At the r2SCAN level, the O atom (of those within 4 Å) whose 1s level changes most at interstitial H (charge -1) in amorphous In-Ga-O with In:Ga = 3:1 (remark: such values missed their lab check; a learned potential made the glass; some sites aren't minima in HSE06; some sites include a lasting rearrangement of the glass; most sites probably have a lower form) shows a size of the quadrupole coupling C_Q of ¹⁷O (mean over 16 sites) of 4.30 MHz, a size of the quadrupole coupling C_Q of ¹⁷O (lowest of 16 sites) of 2.26 MHz, a size of the quadrupole coupling C_Q of ¹⁷O (highest of 16 sites) of 6.30 MHz, a scatter (1σ) of the size of the quadrupole coupling C_Q of ¹⁷O (over 16 sites) of 1.36 MHz, a size of the quadrupole coupling C_Q of ¹⁷O (mean over the 5 sites where it's bonded to 2 In and 1 Ga) of 5.09 MHz and a size of the quadrupole coupling C_Q of ¹⁷O (mean over the 3 sites where it's bonded to 3 In) of 5.05 MHz. At the r2SCAN level, an O atom (bonded to 2 In, 1 Ga and 1 Zn; 2.98 Å from the defect) at an O vacancy holding one H (charge +1; as H on metal; the missing O was bonded to 1 In, 1 Ga and 2 Zn; nearest metals Zn at 2.0 Å, Zn at 2.0 Å, In at 2.2 Å, Ga at 2.5 Å and Zn at 3.4 Å) in In-Ga-Zn oxide (amorphous, 1:1:2 metal atomic ratio) (remark: such values missed their lab check; a learned potential made the glass; the sign means little, as η is near 1) shows a quadrupole coupling C_Q of ¹⁷O of 2.39 MHz and a field-gradient asymmetry η of 0.97. According to harmonic transition-state theory on r²SCAN+rVV10//rev-vdW-DF2, the elementary step CC(O)CHC(CF2)O* + * → CHC(CF2)O* + CCO* on Cu(111) (remark: the same calculation in rev-vdW-DF2 missed its lab check on barriers; a lower path, on which other bonds change too, may exist) has a log10 of the forward rate constant in s⁻¹ (200 °C) of 6.1, a log10 of the forward rate constant in s⁻¹ (300 °C) of 7.4, a log10 of the forward rate constant in s⁻¹ (400 °C) of 8.3 and a log10 of the backward rate constant in s⁻¹ (300 °C, per site at unit coverages) of 3.7. According to r²SCAN with semicore states, a Ga atom (bonded to 4 O at 1.80 to 1.89 Å) (the higher in coupling of 2 such) in amorphous InGaZnO4 with a low mass density of 5.53 g cm⁻³ (pristine, quenched model 5) (remark: such values missed their lab check; a learned potential made the glass) has a quadrupole coupling C_Q of ⁷¹Ga of 26.8 MHz. According to transition-state theory on r²SCAN+rVV10, the reaction O-H* + Ru(acac)3 → O-Ru(acac)2* + Hacac (Ru(acac)3 = tris(acetylacetonato)ruthenium) at a full inhibitor layer of acetic acid (bound by AcOH + OH* → C2H3O2* + H2O; 3.4 per nm²), less one molecule per cell, on amorphous SiO2 film surface with an areal OH density of 4.1/nm² (1.45 nm² periodic slab, gas held at 10 Pa) (remark: not checked against measurements; from a constrained structure, not a true saddle; one patch of a glass that a learned potential made; the slab has a lower form; the top may be a constrained point on the way into the layer; with estimated vibrations) has a log10 of the reverse rate constant in s⁻¹ (250 °C) of 4.6 and a log10 of the reaction probability per collision (250 °C) of -15.0. At the BEEF-vdW on rescaled rev-vdW-DF2 geometries level, Mo in place of one Si atom in the top plane of the Si-terminated CoSi2(111) surface (Mo relaxes off the site) (remark: the same calculation in rev-vdW-DF2 missed its lab check on pure metals; the thin clean slab is slightly more stable with its upper planes slid) shows a substitution energy (Mo taken from solid Mo, Si returned to solid Si) of 0.69 eV and a segregation energy (from the like site 6.1 Å deep, negative if this site is favored) of 0.12 eV. According to r²SCAN-D4/SMD//B3LYP-D4, the aqueous cleavage of the Si-N bond of Si(NHSiH3)F2-NHSiH3 (a cluster model of silicon nitride) by HF2⁻ (3 further explicit waters, etchant at 1 mol/L, associative path) (remark: this method missed its lab check; ωB97M-V's Si-N barriers are far below those from measured etch rates) has a Gibbs energy barrier at 25 °C (largest rise from the reactants or any minimum reached first) of 26.2 kJ/mol and a log10 of the Eyring rate per bond in s⁻¹ (25 °C, 1 mol/L of etchant) of 8.2. At the r2SCAN level, P substituting for Al at the metastable form of the coincidence interface of RuAl(110) with O-terminated α-quartz SiO2(0001) (most stable site, one solute atom per 1.26 nm², matched at 10:6 surface cells, rotated by 0°, SiO2 strained by 1.1% and -1%) (remark: an idealized interface, with no sites tried inside the SiO2; the partner has distorted; the clean interface may be only metastable; may not be fully relaxed; the host has moments that may be an artifact; the interface was relaxed in a higher electronic state) shows a shortest P-Ru distance from the solute of 2.26 Å, a shortest P-Al distance from the solute of 2.73 Å, a Bader charge of the P solute of -0.21 e and a Voronoi volume of the P solute of 11.6 Å³. At the ωB97M-V without VV10//ωB97X-D3(BJ) level, gaseous SiH3(NSi2H6) (name: trisilylamine (TSA)) shows a dipole moment of 0.00 D. According to LAK on r²SCAN geometries, a Ga atom (with a share of the trapped electrons; neighbours O at 1.87, 1.87 and 1.88 Å; nearest metal Ga at 2.38 Å; 4.71 Å from the defect) at interstitial H (charge -1; as a hydroxyl; nearest metals Ga at 2.4 Å, Ga at 2.4 Å, Ga at 2.8 Å, Ga at 3.0 Å and Ga at 3.3 Å) in amorphous Ga2O3 (remark: such values missed their lab check; a learned potential made the glass; metals trap two of the electrons, and in HSE06 such forms are almost never as stable as charge +1; includes a lasting rearrangement of the glass) has a quadrupole coupling C_Q of ⁷¹Ga of -24.5 MHz and a field-gradient asymmetry η of 0.44. According to optB88-vdW on rev-vdW-DF2 geometries, an ordered monolayer of the thiol C4H10S (R-SH → RS* + H*, R = butyl, H* on a surface anion) on adsorbate-free anatase TiO2(101) (remark: this kind of calculation missed its lab check; at one density or more, protons moved, so the layer isn't quite the equation's product) has a packing density with the lowest energy per molecule (out of 2.58, 3.45 and 5.17) of 2.58 molecules/nm². According to rev-vdW-DF2, P in place of one Al atom 4.1 Å below the Al/Co-terminated CoAl(110) surface has a height of P above the clean surface's top atoms of -4.14 Å, a displacement of P from the lattice site of 0.01 Å, a distance from P to the nearest Co of 2.30 Å, a Bader charge of P of -0.44 e and a largest displacement of a host atom of 0.14 Å. At the LAK on r²SCAN geometries level, a Zn atom (neighbours O at 1.94, 1.95, 1.97 and 2.03 Å; H at 1.85 Å; nearest metal Zn at 2.70 Å; 1.85 Å from the defect) at interstitial H (charge 0; as H on metal; nearest metals Zn at 1.7 Å, Zn at 1.9 Å, In at 2.1 Å, In at 2.7 Å and Zn at 3.1 Å) in amorphous In-Zn-O with In:Zn = 1:3 (remark: a learned potential made the glass; the structure isn't a minimum in HSE06; this form is never the stable one in HSE06) shows a net s spin on the atom (in its PAW sphere) of -0.009 electrons, a net p spin on the atom (in its PAW sphere) of -0.010 electrons and a net d spin on the atom (in its PAW sphere) of 0.058 electrons. At the ωB97X-D3(BJ) level, gaseous MoCl4(OtBu)⁺ (singlet, rearranged, cation of: (tert-butoxo)tetrachloromolybdenum) shows a Hirshfeld charge on the Mo atom of 0.85 e, a least positive Hirshfeld charge on one Cl atom of -0.03 e and a most positive Hirshfeld charge on one Cl atom of 0.04 e. According to r2SCAN, a Zn atom (bonded to 4 O; 3.26 Å from the defect) at an O vacancy holding one H (charge +1; as H on metal; the missing O was bonded to 2 In and 1 Ga; nearest metals In at 2.0 Å, In at 2.1 Å, Ga at 3.0 Å, In at 3.3 Å and Zn at 3.3 Å) in In-Ga-Zn oxide (amorphous, 1:2:1 metal atomic ratio) (remark: such values missed their lab check; a learned potential made the glass) has a quadrupole coupling C_Q of ⁶⁷Zn of -16.2 MHz and a field-gradient asymmetry η of 0.41. According to optB88-vdW//rev-vdW-DF2, adsorbed NHNH on Ru(0001) with preadsorbed F at 9.8 atoms/nm² (1.02 nm² of surface per periodic cell) (remark: the same calculation in rev-vdW-DF2 missed its lab check on clean surfaces) has an adsorption energy (negative if bound) of -2.34 eV and a change in adsorption energy from the clean surface (positive if weaker) of 0.16 eV. According to LAK + Boltzmann transport with a constant mean free path, hexagonal VB2 (crystal structure from r2SCAN) (remark: not checked against measurements) has a transverse orbital magnetoresistance Δρ/ρ (averaged over three axes, with field times mean free path at 100 T nm) of 0.38 %, a transverse orbital magnetoresistance Δρ/ρ (averaged over three axes, with field times mean free path at 1000 T nm) of 17 %, a longitudinal orbital magnetoresistance Δρ/ρ (averaged over three axes, with field times mean free path at 100 T nm) of 0.17 % and a longitudinal orbital magnetoresistance Δρ/ρ (averaged over three axes, with field times mean free path at 1000 T nm) of 8.9 %. According to B2GP-PLYP-D3(BJ)//ωB97X-D3(BJ), the gas-phase dissociative electron attachment e⁻ + WO2(NMe2) → WO(NMe2)⁻ + O (remark: not checked against measurements; a ground state's spin is unsure) has a thermochemical threshold energy at 0 K of 6.60 eV. At the CCSD(T)//ωB97X-D3(BJ) level, the gas-phase ion-pair formation e⁻ + nHexNH2 → CH3CH2CH2CH2CH2⁻ + CH2NH2⁺ + e⁻ (parent molecule: hexylamine) (remark: not checked against measurements) shows a thermochemical threshold energy at 0 K of 9.70 eV. At the DD-r²SCAN level, a vacancy of Al in zinc-blende AlAs (space group F-43m) (in its lowest form at each charge) (remark: the spin is unsure; not checked against measurements) shows a relaxation volume (charge -1, Fermi level at the valence band top) of -6.3 Å³, a relaxation volume (charge -1, Fermi level at the conduction band bottom) of -3.4 Å³, a slope of the formation energy with tensile biaxial strain in the (001) plane (charge -1, Fermi level at the valence band top, minimum over orientations) of 0 meV/%, a slope of the formation energy with tensile biaxial strain in the (001) plane (charge -1, Fermi level at the valence band top, maximum over orientations) of 48 meV/%, a slope of the formation energy with tensile strain under uniaxial stress along [110] (charge -1, Fermi level at the valence band top, minimum over orientations) of -25 meV/% and a slope of the formation energy with tensile strain under uniaxial stress along [110] (charge -1, Fermi level at the valence band top, maximum over orientations) of 25 meV/%. At the r2SCAN level, an Au_Si-N_Si pair in diamond cubic Si (space group Fd-3m, No. 227) (charge -1, Cs symmetry, local vibrational mode: the 2nd highest of 2) shows a harmonic wavenumber of 655 cm-1, a harmonic wavenumber (64-site cell, one k-point) of 631 cm-1, a harmonic wavenumber (¹⁵N in place of ¹⁴N at the defect's N) of 638 cm-1 and a harmonic wavenumber (³⁰Si in place of ²⁸Si at a Si 1.84 Å from the defect's N) of 653 cm-1. According to ωB97X-D3(BJ), gaseous α-terpinene⁺ (doublet, cation of: 1-isopropyl-4-methyl-1,3-cyclohexadiene) has a shortest C-H bond length of 1.094 Å, a longest C-H bond length of 1.109 Å, a shortest C-C bond length of 1.394 Å and a longest C-C bond length of 1.546 Å. According to rev-vdW-DF2//r²SCAN+rVV10, the reaction O-[C4H12NSi]* + WCl5 → O-WCl4* + [C4H12NSi]Cl at a full inhibitor layer of bis(dimethylamino)dimethylsilane (bound by SiMe2(NMe2)2 + H* → SiC4H12N* + C2H7N; 1.8 per nm²), less one molecule per cell, on amorphous Al2O3 with 7.2 OH per nm² (1.11 nm² cell) (remark: not checked against measurements; one patch of a glass that a learned potential made; other bonds change too; the slab has a lower form) has a reaction energy (from the separated reactants to the adsorbed products) of -1.04 eV and a reaction energy (from the separated reactants to the separated products) of -0.75 eV. According to r2SCAN, an Al_Ge-H_i pair in diamond-cubic Ge (space group Fd-3m, No. 227) (expt. lattice, Q = 0) (remark: such values missed their lab check; one k-point can split like atoms by about 0.3 eV) has an initial-state Ge 2p binding-energy shift from the perfect crystal (one atom 2.4 Å from the defect's centre) of 0.25 eV, an initial-state Ge 2p binding-energy shift from the perfect crystal (one atom 2.6 Å from the defect's centre) of -0.45 eV, an initial-state Ge 2p binding-energy shift from the perfect crystal (mean over 2 atoms 2.8 Å from the defect's centre) of -0.46 eV, an initial-state Ge 2p binding-energy shift from the perfect crystal (mean over 2 atoms 3.7 Å from the defect's centre) of 0.06 eV, an initial-state Ge 2p binding-energy shift from the perfect crystal (one atom 3.8 Å from the defect's centre) of 0.12 eV and an initial-state Ge 2p binding-energy shift from the perfect crystal (mean over 2 atoms 3.9 Å from the defect's centre) of -0.02 eV.